Computed values

Crystal  Case  Theory  Remark  Result
amorphous Si<sub>3</sub>N<sub>4</sub> film surface with NH<sub>2</sub> and NH site densities of 4.3 and 4.3 nm⁻², respectively  reaction [C7H5O2]* + Ru(tmm)(CO)3 → [C7H5O2]Ru(tmm)(CO)2* + CO (Ru(tmm)(CO)3 = tricarbonyl(trimethylenemethane)ruthenium) at a full inhibitor layer of benzoic acid (bound by PhCOOH + NH2* → C7H5O2* + NH3; 4.3 per nm²), less one molecule per cell,, 1.16 nm² cell, gas at 10 Pa  transition-state theory on r2SCAN+rVV10  not checked against measurements; its edge-sharing tetrahedra may be unusually reactive; one patch of a glass that a learned potential made; the slab has a lower form; with estimated vibrations  Arrhenius parameter E<sub>a</sub> for the rate constant from the adsorbed state at 250 °C 1.90 eV; log10 of the frequency factor for reaction of the adsorbed molecule in s⁻¹ at 250 °C 13.5; log10 k<sub>fwd</sub> (k<sub>fwd</sub> in s⁻¹, adsorbed reactant) at 250 °C -4.8; lg(k<sub>rev</sub>/s⁻¹), T = 250 °C 11.2; log10 of the fraction of impinging molecules that react at 250 °C -17.9
clean TiN(100)  reaction Ru(EtCp)2 → C14H17Ru* + H* (by C-H scission, on the surface's metal atoms; Ru(EtCp)2 = bis(ethylcyclopentadienyl)ruthenium) at a full inhibitor layer of butanal (bound by butanal → C4H7O* + ½ H2; 5.6 per nm²), 1.78 nm² cell, gas at 10 Pa  transition-state theory on rev-vdW-DF2//r2SCAN+rVV10  not checked against measurements; a higher saddle may lie on the way; an unconfirmed saddle; with estimated vibrations  Arrhenius parameter E<sub>a</sub> for the rate constant from the adsorbed state at 250 °C 3.19 eV; log10 k<sub>fwd</sub> (k<sub>fwd</sub> in s⁻¹, adsorbed reactant) at 250 °C -17.2; lg(k<sub>rev</sub>/s⁻¹), T = 250 °C 11.5; log10 of the fraction of impinging molecules that react at 250 °C -30.1
amorphous Al<sub>2</sub>O<sub>3</sub> with 7.2 OH/nm²  reaction [C5H9O2]* + Mo(CO)6 → [C5H9O2]Mo(CO)5* + CO at a full inhibitor layer of pivalic acid (bound by tBuCOOH + OH* → C5H9O2* + H2O; 3.6 per nm²), less one molecule per cell,, 1.11 nm² cell, gas at 10 Pa  transition-state theory on rev-vdW-DF2//r2SCAN+rVV10  not checked against measurements; one patch of a glass that a learned potential made; the slab has a lower form; with estimated vibrations  Arrhenius parameter E<sub>a</sub> for the rate constant from the adsorbed state at 250 °C 1.89 eV; log10 k<sub>fwd</sub> (k<sub>fwd</sub> in s⁻¹, adsorbed reactant) at 250 °C -5.9; lg(k<sub>rev</sub>/s⁻¹), T = 250 °C 7.6; log10 of the fraction of impinging molecules that react at 250 °C -19.2
bare Ru(0001)  reaction Hf(NMe2)4 → Hf(NMe2)3* + NMe2* (Hf(NMe2)4 = tetrakis(dimethylamido)hafnium) at a full inhibitor layer of 1,2,4-triazole (bound by triazole → C2H3N3*; 3.8 per nm²), less one molecule per cell,, 1.57 nm² cell, gas at 10 Pa  transition-state theory on rev-vdW-DF2//r2SCAN+rVV10  not checked against measurements; from a constrained structure, not a true saddle; the inhibitors move aside, over an unknown barrier; the rate leaves out the wait in a deeper state, so may be far too fast; the top may be a constrained point on the way into the layer; with estimated vibrations  Arrhenius parameter E<sub>a</sub> for the rate constant from the adsorbed state at 250 °C 0.31 eV; log10 k<sub>fwd</sub> (k<sub>fwd</sub> in s⁻¹, adsorbed reactant) at 250 °C 9.0; lg(k<sub>rev</sub>/s⁻¹), T = 250 °C 5.3; log10 of the forward rate per site in s⁻¹ at 250 °C, ignoring the reverse reaction 0.7
pristine Co(0001)  reaction CoCp2 → C10H9Co* + H* (by C-H scission; CoCp2 = bis(cyclopentadienyl)cobalt) at a full inhibitor layer of bis(dimethylamino)dimethylsilane (bound by SiMe2(NMe2)2 → SiC6H17N2* + ½ H2; 0.7 per nm²), 1.47 nm² cell, gas at 10 Pa  transition-state theory on rev-vdW-DF2//r2SCAN+rVV10  not checked against measurements; its electronic state is in doubt; with estimated vibrations  Arrhenius parameter E<sub>a</sub> for the rate constant from the adsorbed state at 250 °C 0.01 eV; log10 k<sub>fwd</sub> (k<sub>fwd</sub> in s⁻¹, adsorbed reactant) at 250 °C 11.1; lg(k<sub>rev</sub>/s⁻¹), T = 250 °C 5.6; log10 of the fraction of impinging molecules that react at 250 °C 0.0
pristine Cu(111)  reaction [C6H6N]* + Hf(MeCp)2Me(OMe) → Me* + [C6H6N]Hf(MeCp)2(OMe) (Hf(MeCp)2Me(OMe) = methoxo(methyl)bis(methylcyclopentadienyl)hafnium) at a full inhibitor layer of aniline (bound by aniline → C6H6N* + ½ H2; 5.4 per nm²), 1.48 nm² cell, gas at 10 Pa  transition-state theory on rev-vdW-DF2//r2SCAN+rVV10  not checked against measurements; a surface atom is drawn up, over an unknown barrier; an inhibitor lifts off the surface, over an unknown barrier; from a constrained structure, not a true saddle; its electronic state is in doubt; with estimated vibrations  Arrhenius parameter E<sub>a</sub> for the rate constant from the adsorbed state at 250 °C 2.46 eV; log10 k<sub>fwd</sub> (k<sub>fwd</sub> in s⁻¹, adsorbed reactant) at 250 °C -12.2; log10 of the fraction of impinging molecules that react at 250 °C -26.7
Cu<sub>2</sub>O(100) with 5.6 bridging OH/nm² (model of native copper oxide)  reaction O-H* + Hf(MeCp)2Me(OMe) → O-Hf(MeCp)2Me* + MeOH (Hf(MeCp)2Me(OMe) = methoxo(methyl)bis(methylcyclopentadienyl)hafnium), 1.43 nm² cell, gas at 10 Pa  transition-state theory on HSE06-D3(BJ)//r2SCAN+rVV10  r2SCAN+rVV10 missed its lab check on sticking probabilities  Arrhenius parameter E<sub>a</sub> for the rate constant from the adsorbed state at 250 °C 0.60 eV; log10 k<sub>fwd</sub> (k<sub>fwd</sub> in s⁻¹, adsorbed reactant) at 250 °C 5.5; lg(k<sub>rev</sub>/s⁻¹), T = 250 °C 10.6; log10 of the fraction of impinging molecules that react at 250 °C -2.2
hydroxylated monoclinic ZrO<sub>2</sub>(-111) with 4.5 bridging OH nm⁻²  reaction [C4H10O3P]H* + Hf(NMe2)4 → [C4H10O3P]Hf(NMe2)3* + HNMe2 (Hf(NMe2)4 = tetrakis(dimethylamido)hafnium) at a full inhibitor layer of butylphosphonic acid (bound by BuPO3H2 + OH* → PC4H10O3* + H2O; 4.5 per nm²), less one molecule per cell,, 1.33 nm² cell, gas at 10 Pa  transition-state theory on rev-vdW-DF2//r2SCAN+rVV10  not checked against measurements; from a constrained structure, not a true saddle; the reference layer relaxed to a lower form; the top may be a constrained point on the way into the layer; with estimated vibrations  Arrhenius parameter E<sub>a</sub> for the rate constant from the adsorbed state at 250 °C 0.15 eV; log10 k<sub>fwd</sub> (k<sub>fwd</sub> in s⁻¹, adsorbed reactant) at 250 °C 5.6; log10 of the fraction of impinging molecules that react at 250 °C -7.0
H-covered Si<sub>0.5</sub>Ge<sub>0.5</sub>(100)-(2×1) in which both atoms of every dimer carry one H each  reaction Ge-H* + SiMe3(NMe2) → Ge-SiMe3* + HNMe2 (SiMe3(NMe2) = (dimethylamino)trimethylsilane), 1.22 nm² cell, gas at 10 Pa  transition-state theory on optB88-vdW//r2SCAN+rVV10  r2SCAN+rVV10 missed its lab check on sticking probabilities; one random arrangement of the alloy  Arrhenius parameter E<sub>a</sub> for the rate constant from the adsorbed state at 250 °C 1.01 eV; log10 k<sub>fwd</sub> (k<sub>fwd</sub> in s⁻¹, adsorbed reactant) at 250 °C 1.3; lg(k<sub>rev</sub>/s⁻¹), T = 250 °C 1.9; log10 of the fraction of impinging molecules that react at 250 °C -10.6
pristine W(110)  reaction SiMe3(OMe) → C4H11OSi* + H* (by C-H scission; SiMe3(OMe) = methoxytrimethylsilane), 1.13 nm² cell, gas at 10 Pa  transition-state theory on rev-vdW-DF2//r2SCAN+rVV10  this method missed its lab check on sticking probabilities  Arrhenius parameter E<sub>a</sub> for the rate constant from the adsorbed state at 250 °C 0.24 eV; log10 k<sub>fwd</sub> (k<sub>fwd</sub> in s⁻¹, adsorbed reactant) at 250 °C 10.2; lg(k<sub>rev</sub>/s⁻¹), T = 250 °C -0.2; log10 of the fraction of impinging molecules that react at 250 °C -0.8
amorphous Si<sub>2</sub>N<sub>2</sub>O surface model with NH<sub>2</sub>, OH and NH groups at respective areal densities of 1.7, 3.4 and 3.4 nm⁻²  reaction O-H* + SiHCl3 → O-SiHCl2* + HCl, 1.18 nm² cell, gas at 10 Pa  transition-state theory on ωB97M-V//r2SCAN+rVV10  r2SCAN+rVV10 missed its lab check on sticking probabilities; includes a surface proton's move; its edge-sharing tetrahedra may be unusually reactive; one patch of a glass that a learned potential made; the slab has a lower form  Arrhenius parameter E<sub>a</sub> for the rate constant from the adsorbed state at 250 °C 0.28 eV; log10 k<sub>fwd</sub> (k<sub>fwd</sub> in s⁻¹, adsorbed reactant) at 250 °C 9.8
amorphous SiO<sub>2</sub> with a methylated surface, used as a model of SiOCH, having 2.8 Si-CH<sub>3</sub> and 1.4 OH per square nanometer  reaction O-H* + CoCp(CO)2 → O-Co(CO)2* + CpH (CoCp(CO)2 = dicarbonyl(cyclopentadienyl)cobalt), 1.45 nm² cell, gas at 10 Pa  transition-state theory on r2SCAN+rVV10  this method missed its lab check on sticking probabilities; one patch of a glass that a learned potential made; the slab may have a lower form  Arrhenius parameter E<sub>a</sub> for the rate constant from the adsorbed state at 250 °C 1.73 eV; log10 of the frequency factor for reaction of the adsorbed molecule in s⁻¹ at 250 °C 12.6; log10 k<sub>fwd</sub> (k<sub>fwd</sub> in s⁻¹, adsorbed reactant) at 250 °C -4.0; lg(k<sub>rev</sub>/s⁻¹), T = 250 °C 10.6; log10 of the fraction of impinging molecules that react at 250 °C -15.9
amorphous HfO<sub>2</sub> with 6.7 OH/nm²  reaction C3H9OSi* + H2O → C3H10OSi + OH* at a full inhibitor layer of chlorotrimethylsilane (bound by SiMe3Cl + H* → SiC3H9* + HCl; 2.5 per nm²), 1.19 nm² cell, gas at 10 Pa  transition-state theory on optB88-vdW//r2SCAN+rVV10  r2SCAN+rVV10 missed its lab check on layers' densities and losses; one patch of a glass that a learned potential made  Arrhenius parameter E<sub>a</sub> for the rate constant from the adsorbed state at 250 °C 0.96 eV; log10 k<sub>fwd</sub> (k<sub>fwd</sub> in s⁻¹, adsorbed reactant) at 250 °C 3.2; lg(k<sub>rev</sub>/s⁻¹), T = 250 °C 9.4; k<sub>B</sub> T² d ln k<sub>des</sub>/dT for the gaseous product at 250 °C 0.64 eV; log10(k<sub>des</sub>/s⁻¹) of the gaseous product at 250 °C 11.0; log10 of the fraction of impinging molecules that react at 250 °C -5.2
Mo native oxide, modeled as a-MoO<sub>3</sub> with 4.1 OH/nm²  reaction Mo(cht)(CO)3 → Mo(cht)(CO)2* + CO (Mo(cht)(CO)3 = tricarbonyl(cycloheptatriene)molybdenum), 1.46 nm² cell, gas at 10 Pa  transition-state theory on optB88-vdW//r2SCAN+rVV10  r2SCAN+rVV10 missed its lab check on sticking probabilities; an electron probably moves on adsorption; an upper limit; from a constrained structure, not a true saddle; one patch of a glass that a learned potential made; with estimated vibrations  Arrhenius parameter E<sub>a</sub> for the rate constant from the adsorbed state at 250 °C 0.35 eV; log10 k<sub>fwd</sub> (k<sub>fwd</sub> in s⁻¹, adsorbed reactant) at 250 °C 8.5
disordered RuO<sub>2</sub> on Ru(0001) with an OH density of 3.8 nm⁻² (ruthenium native-oxide model)  reaction O-H* + Hf(NMe2)4 → O-Hf(NMe2)3* + HNMe2 (Hf(NMe2)4 = tetrakis(dimethylamido)hafnium) at a full inhibitor layer of (dimethylamino)trimethylsilane (bound by SiMe3(NMe2) + H* → SiC3H9* + C2H7N; 2.5 per nm²), less one molecule per cell,, 1.57 nm² cell, gas at 10 Pa  transition-state theory on optB88-vdW//r2SCAN+rVV10  not checked against measurements; from a constrained structure, not a true saddle; its electronic state is in doubt; one patch of a glass that a learned potential made; the top may be a constrained point on the way into the layer; with estimated vibrations  Arrhenius parameter E<sub>a</sub> for the rate constant from the adsorbed state at 250 °C 0.87 eV; log10 k<sub>fwd</sub> (k<sub>fwd</sub> in s⁻¹, adsorbed reactant) at 250 °C 3.7; lg(k<sub>rev</sub>/s⁻¹), T = 250 °C -7.1; log10 of the fraction of impinging molecules that react at 250 °C -4.4
Si(100)-(2×1) with H-Si-Si-H surface dimers (one H per dimer atom)  reaction Si-H* + BCl3 → Si-Cl* + BHCl2, 1.18 nm² cell, gas at 10 Pa  transition-state theory on optB88-vdW//r2SCAN+rVV10  r2SCAN+rVV10 missed its lab check on sticking probabilities  Arrhenius parameter E<sub>a</sub> for the rate constant from the adsorbed state at 250 °C 0.58 eV; log10 k<sub>fwd</sub> (k<sub>fwd</sub> in s⁻¹, adsorbed reactant) at 250 °C 6.0; lg(k<sub>rev</sub>/s⁻¹), T = 250 °C 5.9; log10 of the fraction of impinging molecules that react at 250 °C -6.9
pristine Mo(110)  reaction Mo(NMe2)4 → C8H23MoN4* + H* (by C-H scission; Mo(NMe2)4 = tetrakis(dimethylamido)molybdenum) at a full inhibitor layer of butanethiol (bound by BuSH → C4H9S* + ½ H2; 5.9 per nm²), less one molecule per cell,, 1.54 nm² cell, gas at 10 Pa  transition-state theory on rev-vdW-DF2//r2SCAN+rVV10  not checked against measurements; a higher saddle may lie on the way; an unconfirmed saddle; its electronic state is in doubt; with estimated vibrations  Arrhenius parameter E<sub>a</sub> for the rate constant from the adsorbed state at 250 °C 3.51 eV; log10 k<sub>fwd</sub> (k<sub>fwd</sub> in s⁻¹, adsorbed reactant) at 250 °C -24.4
amorphous Ta<sub>2</sub>O<sub>5</sub> with 4.7 OH/nm²  reaction O-H* + HfCp2Cl2 → O-Hf(C5H5)2Cl* + HCl (HfCp2Cl2 = dichlorobis(cyclopentadienyl)hafnium), 1.27 nm² cell, gas at 10 Pa  transition-state theory on optB88-vdW//r2SCAN+rVV10  r2SCAN+rVV10 missed its lab check on sticking probabilities; one patch of a glass that a learned potential made; the slab has a lower form; with estimated vibrations  Arrhenius parameter E<sub>a</sub> for the rate constant from the adsorbed state at 250 °C 0.61 eV; log10 k<sub>fwd</sub> (k<sub>fwd</sub> in s⁻¹, adsorbed reactant) at 250 °C 5.6; lg(k<sub>rev</sub>/s⁻¹), T = 250 °C 10.6; log10 of the fraction of impinging molecules that react at 250 °C 0.0